{"compound": "magnesium substituted on the Cu sublattice at the symmetric (112)[1-10] tilt grain boundary in θ-CuAl2", "system": "solute coverage 1.21 atoms/nm²", "method": "RPBE", "remark": "not checked against measurements; may include another fault beside the boundary; a lower structure may exist", "segregation energy from the same sort of site in bulk CuAl2 (negative if bound) at the most stable site [eV]": -0.85}